Computed values

ωB97M-V/SMD//B3LYP-D4 with no outer waters predicts that [Zr(P2O7)(H2O)6](aq) (square antiprismatic, singlet, ligand bound by 2 phosphoryl O; ligand, in any protonation state: pyrophosphate) has a lowest Wiberg bond order from Zr to the ligand's phosphoryl O of 0.69, a highest Wiberg bond order from Zr to the ligand's phosphoryl O of 0.70, a lowest Wiberg bond order from Zr to water of 0.33 and a highest Wiberg bond order from Zr to water of 0.39.